DFT results

gaseous isopropoxodimethylaluminium dimer ([AlMe2(OiPr)]2), Al atom (bonded to 2 O and 2 C; one of 2 alike), isolated molecule by r2SCAN on r2SCAN+rVV10 geometries => atoms-in-molecules (AIM) charge on Al in the ground state 2.35 e, Bader charge of Al with the core hole (hole charge included) 2.56 e